Computed values

| Crystal | Space group | Case | Method | Work function [eV] |
|---|---|---|---|---|
| FeCoSi2 | P21 | (10-2) surface | r²SCAN | 4.74 |
| MgNiIn(101̄2) slab | P6₃/mmc | no spin | r²SCAN | 4.05 |
| TaNb6Sb | Pm-3 | (201) surface | r²SCAN | 4.15 |
| La₅SnSe₄(310) slab | I4/m | - | r2SCAN+rVV10 | 2.71 |
| SrCu₂Al₉(112) slab | I4₁/amd | - | r²SCAN | 3.87 |
| Sc₅Ga₃(310) slab | I4/mcm | - | r2SCAN+rVV10 | 3.76 |
| NbAl2 | P63/mmc | (10-12) surface | r²SCAN | 4.32 |
| TbTa2Os2 | I4/mmm | (103) surface | r²SCAN | 3.60 |